First-principles data

AlN, scandium-nitrogen pair (Sc<sub>Al</sub>–N<sub>i</sub>), net charge +2, C1 with pseudo-Cs symmetry
functional: PBEsol at r²SCAN's lattice
d(N–N) at the defect: 1.201 Å

beta-Si<sub>3</sub>N<sub>4</sub> (10-10) (clean surface), surface N atom (bonded to N and 2 Si; 0.1 Å below the adsorbate-free surface's top heavy atom; one of 2 alike) beside intact adsorbed O3, 0.76 nm⁻² coverage
functional: r²SCAN+rVV10
remark: a bond of the surface opens
r(N-N): 1.59 Å
d<sub>min</sub>(N–Si): 1.74 Å
maximum N–Si bond length: 1.81 Å

ruthenium (0001) bearing a complete H adlayer in the fcc positions, N atom (in a molecule with no bond to the surface; bonded to N and C) of intact adsorbed benzotriazole, 0.99 nm⁻² coverage
functional: r²SCAN+rVV10
r(N-N): 1.29 Å
bond distance R(N–C): 1.38 Å
z − z(top heavy atom of the adsorbate-free surface): 3.7 Å

rhombohedral LaAlO3 in R-3c, N on O's site next to N on O's site, charge 0, C1 symmetry
functional: PBEsol at r²SCAN's lattice
d(N–N) at the defect: 1.611 Å

wurtzite GaN in P63mc, Sc on Ga's site next to interstitial N, charge +1, Cs symmetry
functional: PBEsol at r²SCAN's lattice
d(N–N) at the defect: 1.261 Å